platinum dialuminide (PtAl₂), (311) film, thickness ~7 Å, In replacing the outermost Al atoms by SOGGA -> mean density of states in a window of roughly ±0.2 eV centred on E_F 0.517 states/eV per atom
Ru₃Pt₂ intermetallic (I4/mmm), neutral Pt-site vacancy, calculated in a cell of 25 atoms by r²SCAN -> mean density of states in a window of roughly ±0.4 eV centred on E_F 1.058 states/eV per atom
PtCoCu₂Al₄ intermetallic (I4/mmm) by HSE06 -> mean density of states in a window of roughly ±0.4 eV centred on E_F 0.288 states/eV per atom
CrIrGa₂ intermetallic (Fm3̄m), (1 1 0) surface, t_film = 10.7 Å by r²SCAN -> mean density of states in a window of roughly ±0.2 eV centred on E_F 0.318 states/eV per atom, spin polarization near the Fermi level 9.70 %, largest on-site spin moment 3.642 μ_B
GaAl4P2As3 (R3m) by PET-OMAD-S (machine-learned potential) -> G_Hill 38.37 GPa, Hill-averaged Young's modulus 97.88 GPa, stiffness matrix element C11 132.0 GPa, stiffness matrix element C12 47.60 GPa, stiffness matrix element C13 38.39 GPa, stiffness matrix element C33 140.7 GPa
K₂NiO₂ (potassium nickel oxide), (110) film, thickness ~11 Å, Mn replacing the outermost Ni atoms by GGA-PBEsol -> calculated energy band gap 0.00 eV
Ni₅Al intermetallic, (010) film, roughly 11 Å in thickness, a {110} face of the cubic parent, outermost nickel substituted with copper by HSE06 (remark: doubtful) -> E_vac − E_F 4.29 eV
Na2AgBi3ZrS8 (C2/m) by HSE06 -> calculated energy band gap 1.82 eV
CaIr₂Zn₄ intermetallic (I4/mmm) by r²SCAN -> V/N 15.6 Å3/atom
BaPdInSn2, (100) film, about 10 Å thick (on the ordered crystal's own axes), with Al for the outermost In by HSE12s+SOC -> E_vac − E_F 3.66 eV
Zn₂AlGa₃Se₄S₄ (P222) by GGA-PBEsol -> average electron effective mass 0.20 m_e
CaLa2SnO6 (R-3), Ta substituting for Sn, 1 in 4 by r²SCAN -> unit-cell parameter a 5.976 Å, unit cell dimension c 14.04 Å, avg. dopant–NN distance (6 neighbors) 2.046 Å, ΔV_atom/V_atom -0.502 %